{"compound": "amorphous Ga₂O₃ (a-Ga₂O₃)", "system": "O atom (bonded to 3 Ga; 1.94 Å from the defect) at interstitial H (charge -1; as a hydroxyl; nearest metals Ga at 2.5 Å, Ga at 2.5 Å, Ga at 2.8 Å, Ga at 2.9 Å and Ga at 3.1 Å)", "method": "r2SCAN", "remark": "not checked against measurements; a learned potential made the glass; metals trap two of the electrons; without the cell's charged background, about 0.2 eV higher per unit of positive charge; with the core hole its sign may differ", "ΔEB(O 1s, initial state) with respect to the pristine-film O average [eV]": -0.42, "O 1s binding energy shift in the initial-state approximation, relative to the same atom without the defect [eV]": -0.19}
{"compound": "the aqueous reaction CH3C(O)OOH + Si(OH)3(SiH2SiH3) → CH3COOH + Si(OH)3(OSiH2SiH3)", "system": "undissociated molecules at 1 mol/L in pure water, no explicit solvent", "method": "ωB97M-V/SMD//B3LYP-D4", "remark": "checked against only a few measurements", "G(products) − G(reactants) at 25 °C [kJ/mol]": -537.2, "ΔrE (electronic) [kJ/mol]": -547.0}
{"compound": "reaction MoO2I2(g) + 2 N2H4(g) → Mo(s) + 2 H2(g) + I2(g) + 2 N2(g) + 2 H2O(g)", "method": "RPBE//rev-vdW-DF2", "remark": "this method missed its lab check, putting depositions too far uphill", "ΔEel for the reaction [eV]": 0.09, "free energy change of the reaction at 200 °C, 1 bar of each gas [eV]": -2.96, "free energy change of the reaction at 300 °C, 1 bar of each gas [eV]": -3.47, "free energy change of the reaction at 400 °C, 1 bar of each gas [eV]": -3.99}
{"compound": "an O vacancy near the interface of HfO2 on In-terminated InP(001)", "system": "2.1 Å into the amorphous HfO2 from interface 1, the upper cation-terminated (001) face of InP against HfO2, at a site bonded to 3 Hf", "method": "HISS", "remark": "one site in one model; one charge is only metastable; includes a wider rearrangement of the stack; not converged with the cell's size; a lower structure may be missing; the same calculation in HSE06 missed its lab check", "defect transition level (+2/+1) above EV of InP [eV]": 4.71}
{"compound": "cuprite red copper oxide", "system": "chlorine-nitrogen pair (ClO–NO), energetically preferred configuration in each charge state", "method": "HSE06", "remark": "not checked against measurements", "change in defect formation energy at -1.5% volumetric strain under hydrostatic deformation, charge state 0 [meV]": 156, "change in defect formation energy at +1.5% volumetric strain under hydrostatic deformation, charge state 0 [meV]": -172, "formation energy shift for q = 0 under -2% in-plane biaxial strain on (001), energetically preferred orientation [meV]": 44, "formation energy shift for q = 0 under +2% in-plane biaxial strain on (001), energetically preferred orientation [meV]": -124, "formation enthalpy change of the defect in charge state 0 with uniaxial loading along [110] to -1% strain, preferred orientation [meV]": 1, "formation enthalpy change of the defect in charge state 0 with uniaxial loading along [110] to +1% strain, preferred orientation [meV]": -29}
{"compound": "layered hexagonal (held flat) AlN with Mg on 8.33% of the cation sites and Ti on 8.33% of the cation sites", "system": "clamped to the wurtzite phase's (0001) plane at +3% biaxial strain, one quasi-random Al40Mg4Ti4N48 cell", "method": "HSE06 on r²SCAN+rVV10 geometries", "remark": "not checked against measurements", "energy relative to the wz film [meV per formula unit]": 122.2}
{"compound": "bixbyite diindium trioxide", "system": "magnesium-nitrogen pair (MgIn–NO), q = +2, point group C1", "method": "RPBE at r²SCAN's lattice", "N-O bond distance at the defect site [Å]": 1.272, "mean separation of the defect's magnesium atom from 3 neighbouring oxygen atoms [Å]": 2.012}
{"compound": "alpha-aluminum(III) oxide", "space_group": "No. 167", "system": "gallium-zirconium pair (GaAl–ZrAl), charge 0, spin 1/2, about C1 symmetry, nucleus: Al with 6 O at 1.84 to 2.01 Å, 3.5 Å from the atom with the most spin", "method": "HSE06", "remark": "this charge is never the stable one", "e²qQ/h of ²⁷Al [MHz]": -6.05, "asymmetry parameter η": 0.34, "atomic spin population (Voronoi partitioning) [electrons]": 0.005, "local s-channel spin population (PAW-sphere projection) [electrons]": 0.003, "integrated p spin density inside the atomic PAW sphere [electrons]": 0.002, "d-projected spin magnetization within the atom's PAW sphere [electrons]": 0.001}
{"compound": "Nb monomer at a close-packed step on Ni(100)", "method": "r²SCAN+rVV10", "remark": "the adatom is metastable, as it's lower once it enters or rearranges the surface", "step attachment energy at the ascending step edge, relative to the terrace (negative if bound to the step) [eV]": -0.478}
{"compound": "OH adsorbed on Ru/Si-terminated CsCl-type RuSi(110) precovered with 13.4 O per nm²", "system": "0.97 nm² cell", "method": "rev-vdW-DF2", "remark": "the surface itself rearranges; the layer rearranges into a lower form than its reference; may include a further rebuilding of the surface", "Bader net charge Q_ads [e]": -0.77, "adsorption-induced work function change [eV]": -0.20, "highest harmonic vibrational frequency of the adsorbate [cm⁻¹]": 3678}
{"compound": "non-crystalline MgSiO₃", "system": "one Kr atom, min.-energy site, 1 cell, d(center–nearest atom) = 2.69 Å in pristine glass, min. contact d(Kr···O) = 2.85 Å", "method": "r²SCAN+rVV10", "remark": "not checked against measurements; a learned potential made the glass; bonds of the glass change; counted from a lower form of the glass", "solution energy E_sol (gas-phase reference, negative = bound) [eV]": 0.01, "ΔZPE of dissolution [eV]": 0.01}
{"compound": "gaseous Ga(OAc)2", "system": "name: bis(acetato)gallium", "method": "binary-encounter-Bethe (BEB) theory on G0W0 levels//ωB97X-D3(BJ)", "remark": "not checked against measurements", "10 eV total electron ionisation (EI) cross-section [Å²]": 0.167, "12 eV total electron ionisation (EI) cross-section [Å²]": 0.494, "15 eV total electron ionisation (EI) cross-section [Å²]": 1.80, "20 eV total electron ionisation (EI) cross-section [Å²]": 5.31, "30 eV total electron ionisation (EI) cross-section [Å²]": 11.0, "50 eV total electron ionisation (EI) cross-section [Å²]": 16.5}
{"compound": "Ni₂Al₃", "space_group": "No. 164", "system": "random substitution of nickel by carbon, Ni-site fraction 15%, overall site fraction 6.0/100, no phonons, direction-averaged", "method": "PBEsol + Kubo-Greenwood", "remark": "many defects may have changed form on relaxing; a cell changed shape, which a film might not allow", "ρ_res [μΩ cm]": 115, "residual resistivity per unit defect concentration [μΩ cm per % of sites]": 19}
{"compound": "Langmuir–Hinshelwood step Si₂H₆* + Cl* → SiH₃SiH₂* + HCl* on Cl-precovered (8.7 Cl per nm²), Si-terminated NiSi₂(111)", "system": "1.15 nm² of surface per periodic cell", "method": "harmonic transition-state theory on optB88-vdW//rev-vdW-DF2", "remark": "the same calculation in rev-vdW-DF2 missed its lab check on clean surfaces' barriers; the surface itself rearranges; the layer rearranges into a higher form than its reference, and a lower one may exist; the barrier may be too high, as the path starts above the reactants' lowest state; a lower path, on which other bonds change too, may exist", "log10(kf/s⁻¹) at 200 °C, per site at unit coverages": -17.5, "log10(kf/s⁻¹) at 300 °C, per site at unit coverages": -12.6, "log10(kf/s⁻¹) at 400 °C, per site at unit coverages": -9.1, "log10 of the reverse reaction rate per site in s⁻¹ at unit coverages and 300 °C": -6.7}
{"compound": "bare Si(100), with buckled dimers (p(2×2))", "system": "Cl atom (bonded to Mo) of intact adsorbed MoCl5, coverage 0.85 per nm²", "method": "HSE06 ΔSCF on r²SCAN+rVV10 geometries", "remark": "its lab check passed, but had no case like this; may be in another magnetic state; at best metastable, as a reacted form is lower; less sure, as electrons probably drifted into a level that the hole pulls down", "Cl 2p3/2 BE (vs. E_vac of the adsorbate-free surface, one-point calibration to experiment) [eV]": 203.71}
{"compound": "ZB gallium monoarsenide", "system": "Nᵢ diffusion, path: the lowest for long-range travel, charge -1", "method": "r2SCAN", "remark": "this method missed its lab check", "ΔP_min, lowest principal value of the transition-state elastic dipole tensor less the orientational average of the ground-state one (P > 0 for expansion) [eV]": -3.8, "ΔP2 (ΔP1 ≤ ΔP2 ≤ ΔP3), principal values of the saddle-point elastic dipole minus the orientation-averaged ground-state dipole, positive = expansive [eV]": 3.2, "maximum eigenvalue of the elastic dipole difference P_saddle − ⟨Pgs⟩, with ⟨ ⟩ the average over orientations (positive = expansive) [eV]": 4.8}
{"compound": "a-InGaZnO (In:Ga:Zn = 2:3:1)", "system": "Ga atom (bonded to 4 O and 1 H; to 5 O without the defect; 1.85 Å from the defect) at an O vacancy holding two H (charge 0; as two H on metals; the missing O was bonded to 1 In and 2 Ga; nearest metals In at 1.9 Å, Ga at 2.0 Å, Ga at 2.5 Å, Ga at 3.2 Å and Ga at 3.6 Å)", "method": "LAK on r²SCAN geometries", "remark": "such values missed their lab check; a learned potential made the glass; includes a lasting rearrangement of the glass", "quadrupole interaction constant C_Q of the ⁷¹Ga nucleus [MHz]": -14.9}
{"compound": "a-InGaO (In:Ga = 2:1)", "system": "O atom (bonded to 3 In and 1 Ga; 2.60 Å from the defect) at an O vacancy (charge 0; the missing O was bonded to 2 In and 1 Ga; nearest metals In at 1.9 Å, In at 2.1 Å, Ga at 2.2 Å, In at 3.6 Å and In at 3.6 Å)", "method": "r2SCAN", "remark": "not checked against measurements; a learned potential made the glass; it may ionize in a larger cell; with the core hole its sign may differ", "ΔEB(O 1s, initial state) with respect to the pristine-film O average [eV]": 0.51, "O 1s binding energy shift in the initial-state approximation, relative to the same atom without the defect [eV]": 0.51}
{"compound": "hydroxylated monoclinic ZrO₂(-111) surface (4.5 bridging OH/nm²)", "system": "O atom (bonded to C and Si, and to Zr of the surface; one of 3 alike) of intact adsorbed Si(OEt)4, θ = 0.75 nm⁻²", "method": "HSE06 ΔSCF on r²SCAN+rVV10 geometries", "remark": "not checked against measurements; a bond of the surface opens", "O 1s binding energy shift vs. O bound to C and Si in gaseous Si(OEt)4 [eV]": -0.39}
{"compound": "GaAlSb2", "space_group": "P-4m2", "system": "Mo on Al's site, an ordered alloy, with the pure elements as reservoirs", "method": "r²SCAN+rVV10 with HSE06 band edges", "remark": "not checked against measurements", "defect formation energy at mid-gap [eV]": 3.03, "q minimizing the formation energy E_f(q) at EF = Eg/2 above the VBM [e]": 1}
{"compound": "clean Al(111) surface", "system": "Co atom (in C11H10Co2O5; bonded to 4 C, and to 3 Al of the surface) of the adsorbed product of the step CCTBA → CO* + C11H10Co2O5* (CCTBA dissociates at its Co-C bond), θ = 0.91 nm⁻²", "method": "PBEsol ΔSCF on r²SCAN+rVV10 geometries", "remark": "not checked against measurements; the product may have lower forms; less sure for a transition metal in a compound", "core-level Co 2p3/2 binding-energy shift (relative to Co bonded to 5 C and Co in gaseous CCTBA, after adding the adsorbate-free surface's work function) [eV]": -3.04}
{"compound": "chlorine substituting for oxygen in amorphous indium gallium zinc oxide (In:Ga:Zn = 5:1:6)", "system": "oxygen site, original nearest neighbors: Ga 1.84 Å, In 2.06 Å, In 2.16 Å", "method": "HSE06 (relaxed in HSE06)", "remark": "a learned potential made the glass; not checked against measurements; one site in one model; a lower form exists", "Fermi level, counted upwards from the conduction band minimum, at which the ion takes two electrons and parts into a neutral O vacancy and a distant ion (charge +1) [eV]": 0.04}
{"compound": "GaP (F-43m) with Si on 3.12% of the Ga sites (7.7×10²⁰ cm⁻³)", "system": "periodic array of neutral dopants, at the undoped r2SCAN lattice, no spin-orbit coupling", "method": "r2SCAN", "remark": "the same calculation in HSE06 missed its lab check", "theoretical band gap change of the undoped host at the same electron concentration in a jellium background [eV]": -0.009}
{"compound": "h-BN-like Al₀.₇₅Sc₀.₂₅N with 6.25% Zr and 2.08% compensating vacancies on the cation sublattice, constrained to be planar", "system": "wz (0001) in-plane lattice, ε∥ = -1%, 1 SQS, Al₃₂Sc₁₂Zr₃N₄₈", "method": "HSE06 on r²SCAN+rVV10 geometries", "remark": "this method missed its lab check", "theoretical band gap (counting any defect levels) [eV]": 2.68}